Computed values

## Ag3 Al1 Cu1 Ti1 [Amm2]
OFR2 results
remark: doubtful: it includes the strain energy of another functional's geometry
energy of formation: -0.04 eV/atom

## Au14 Mg1 Mn1 [P4/mmm], neutral Mg-on-Au antisite (Mg_Au) (site 3 of 5), simulation box of 32 atoms
r²SCAN results
mean outward shift of the defect site's first shell of neighbours: -0.022 Å
largest shift of a host atom: 0.032 Å

## CsK2CoO2 [I4/mmm], Rb substituting for Cs, 1 in 5
PBEsol+U results
net spin moment of the cell: 10 μB
largest spin moment on one atom: 1.847 μB

## Ru1 V11 [Immm]
PET-MAD-S 1.6 (machine-learned potential) results
energy of formation: -0.13 eV/atom

## HgZn7S8 [Cm]
r²SCAN results
lattice constant a: 26.22 Å
lattice constant b: 3.840 Å
lattice constant c: 6.676 Å

## Zn3N2 [Ia-3], S substituting for N (site 2 of 2), 1 in 16
r²SCAN results
remark: doubtful
substitution energy: -0.20 eV

## In5GaAs4Sb2 [P3m1], Si substituting for As (site 1 of 4), 1 in 12
HSE06 results
remark: doubtful: it includes the strain energy of another functional's geometry
substitution energy: 1.63 eV

## Al1 Pd2 Pt1 [Fmmm], neutral Al-on-Pd antisite (Al_Pd) (12-fold site), 32-site supercell, all Δμ = 0 relative to the elemental phases
HSE06 results
remark: doubtful: it includes the strain energy of another functional's geometry
defect formation energy: -1.48 eV

## LaPtAuSi2 [P4/nmm], (100) surface, 8.6 Å film
r2SCAN+SOC results
work function: 4.16 eV

## WMo2Ge3Si3 [Cm], neutral Mo vacancy (next to 6 Ge and 4 Si), 27-atom cell, from the pure elements
r2SCAN+D3(BJ)-ATM results
defect formation energy: 3.12 eV

## LaYO3 [R-3]
r2SCANh results
calculated band gap: 5.32 eV

## Zn3SSe2 [Cc]
r²SCAN results
energy of formation: -0.89 eV/atom

## Sn3Ge2Si3 [P3m1], neutral Ge vacancy (next to 4 Si), 32-atom cell, from the pure elements
r²SCAN results
remark: doubtful: the cell's symmetry or starting geometry may have kept it from a lower structure
defect formation energy: 1.72 eV

## Al4NP3 [Amm2], Ga substituting for Al (next to 4 P), 1 in 24
SOGGA results
remark: doubtful: it includes the strain energy of another functional's geometry
substitution energy: 0.17 eV

## Cr1 Mo2 N4 Ru1 (112̄0) surface [P3m1], 4.2-Å-thick slab
PBEsol results
surface energy: 2.41 J/m2

## In1 Mg2 N4 P1 [Pmn2₁]
r²SCAN results
shear modulus (Hill average): 85.13 GPa
Young's modulus (Hill average): 216.8 GPa
Poisson's ratio (Hill average): 0.273
longitudinal speed of sound in a polycrystal: 7.895 km/s
transverse speed of sound in a polycrystal: 4.410 km/s
elastic Debye temperature: 640.7 K